Calculated properties

## protolytic elimination of H2 from AlH(CH3)2 + H2O2 to form Al(CH3)2(OOH) in the gas phase
PW6B95-D3(BJ)//ωB97X-D3(BJ) results
reaction enthalpy at 298 K: -145.5 kJ/mol

## gas-phase reaction Al(CH3CH(CH2)CH3)2(CH3O) → Al(CH3CH(CH2)CH3)2 + CH3O
optB88-vdW//PBE0-D3(BJ) results
remark: not checked against measurements
reaction enthalpy at 298 K: 462.0 kJ/mol

## gas-phase reaction CH3CH(CH3)NCHCHNC(CH2)CH3 → CH3C(CH2)NCHCHNC(CH3)CH3 + H
rev-vdW-DF2//PBE0-D3(BJ) results
remark: not checked against measurements
reaction enthalpy at 298 K: 298.5 kJ/mol

## abstraction SiH2I2(g) + SiH3(g) → SiH2I(g) + SiH3I(g)
PBE0-D3(BJ)//ωB97X-D3(BJ) results
reaction enthalpy at 298 K: -8.3 kJ/mol

## gas-phase reaction Rh(MeCp)(CO)2 + H2 → RhH(CO)2 + MeCpH
CCSD(T)//PBE0-D3(BJ) results
remark: not checked against measurements
reaction enthalpy at 298 K: 189.9 kJ/mol

## gas-phase ligand exchange Si(CH3)3(N(CH3)2) + Zn(C2H5)2 → Si(CH2CH3)(CH3)3 + Zn(N(CH3)2)(C2H5)
r²SCAN-D4//ωB97X-D3(BJ) results
remark: not checked against measurements
reaction enthalpy at 298 K: 14.5 kJ/mol

## gas-phase reaction Bi(OMe)3 + H2O → Bi(OH)(OMe)2 + MeOH
ωB97M(2)//PBE0-D3(BJ) results
remark: not checked against measurements
reaction enthalpy at 298 K: 3.5 kJ/mol

## gas-phase reaction TeCl2 + H2O → TeCl(OH) + HCl
ωB97M(2)//PBE0-D3(BJ) results
remark: not checked against measurements
reaction enthalpy at 298 K: 40.6 kJ/mol

## the gas-phase reaction AlMe2(NHMe) → AlHMe2 + HN=CH2
ωB97M-V//PBE0-D3(BJ) results
remark: not checked against measurements
reaction enthalpy at 298 K: 202.9 kJ/mol
Gibbs energy of reaction at 298 K and 1 bar: 157 kJ/mol
Gibbs energy of reaction at 500 K and 1 bar: 125 kJ/mol
Gibbs energy of reaction at 700 K and 1 bar: 94 kJ/mol

## gas-phase CH3CH2I activation by CuCl through oxidative addition to yield Cu(C2H5)ClI
PW6B95-D3(BJ)//ωB97X-D3(BJ) results
remark: the same calculation in ωB97M-V missed its lab check on transition metals' reaction enthalpies; a species has a lower, rearranged form; a species is a high-lying triplet, not what would really form
reaction enthalpy at 298 K: 43.7 kJ/mol

## gas-phase abstraction Ni(acac)2 + CH3 → Ni(CH3C(O)CHC(CH2)O)(acac) + CH4, acac: acetylacetonate
PW6B95-D3(BJ)//ωB97X-D3(BJ) results
remark: the same calculation in ωB97M-V missed its lab check on transition metals' reaction enthalpies; a ground state's spin is unsure
reaction enthalpy at 298 K: -53.2 kJ/mol

## gas-phase reaction Mo((CH3)3CN)2(N(CH3)2)2 → Mo((CH3)3CN)2(N(CH3)2) + N(CH3)2
r²SCAN-D4//PBE0-D3(BJ) results
remark: not checked against measurements
reaction enthalpy at 298 K: 297.8 kJ/mol

## the gas-phase silylation Sc(MeCp)3 + SiH4 → Sc(MeCp)2(SiH3) + MeCpH, MeCpH: 1-methylcyclopentadiene
PBE0-D3(BJ)//ωB97X-D3(BJ) results
remark: not checked against measurements
reaction enthalpy at 298 K: 80.1 kJ/mol

## gas-phase reaction BiH2(NEtMe) → BiH3 + MeN=CHMe
PBE0-D3(BJ) results
remark: not checked against measurements
reaction enthalpy at 298 K: 51.4 kJ/mol
reaction entropy at 298 K and 1 bar: 153 J/(mol K)

## gas-phase reaction Y(OEt)3 → Y(OH)(OEt)2 + C2H4
r²SCAN-D4//PBE0-D3(BJ) results
remark: not checked against measurements
reaction enthalpy at 298 K: 64.9 kJ/mol

## gas-phase reaction ZnCl(NHEt) → ZnHCl + HN=CHMe
PBE0-D3(BJ) results
remark: not checked against measurements
reaction enthalpy at 298 K: 98.1 kJ/mol
reaction entropy at 298 K and 1 bar: 140 J/(mol K)